Calculations on trigonal CsTl2Fe3O6 (P321, trigonal) with r²SCAN+rVV10 yield an E_form of -1.51 eV/atom.